Q: What does r2SCAN+rVV10 give for the (001) facet of La2Ni3Si2 (C2/m, no. 12) (11.9 Å thick)?
A: The workfunction is 3.79 eV.

Q: What does r2SCAN+SOC give for the (11-20) facet of BaSrZnAl (R3m, no. 160) (6.7 Å thick) (remark: doubtful: it includes the strain energy of another functional's geometry)?
A: The surface formation energy is 0.59 J/m2.

Q: What does r2SCAN+SOC give for Hg_Al (3-fold site) in Ga2Al2N3P (R3m, no. 160) (1 out of 8) (remark: doubtful: it includes the strain energy of another functional's geometry)?
A: The substitutional energy is 2.97 eV.

Q: What does AM05 give for CrFeCo4Al2 (R-3m, no. 166)?
A: The D(E) averaged from about 0.4 eV below to about 0.4 eV above E_F is 0.735 states/eV per atom, the spin polarisation near the Fermi level is 55.62 % and the maximum site-projected spin moment is 2.638 μ_B.

Task: estimate the r²SCAN result for Ca2Pt3Sn (R-3m, no. 166).
Answer: D(E) averaged from about 0.4 eV below to about 0.4 eV above E_F 0.419 states/eV per atom

Task: estimate the r²SCAN result for the (10-10) surface of SrCa2O3 (P-3m1) (9.0 Å film).
Answer: electron affinity (EA) 2.27 eV

Q: What does r²SCAN give for a neutral Pd vacancy in FePt6Pd (P4/mmm) (32-atom cell) (remark: doubtful)?
A: The net spin magnetic moment per cell is 19.85 μ_B.

Task: estimate the GGA-PBEsol result for a vanadium substitutional on manganese in PbMn2O6 (P-31m, no. 162) (1 out of 6) (remark: not the ground state).
Answer: D(E) averaged from about 0.4 eV below to about 0.4 eV above E_F 0.307 states/eV per atom, spin polarisation near the Fermi level 42.20 %, net spin magnetic moment per cell 13.87 μ_B and maximum site-projected spin moment 2.329 μ_B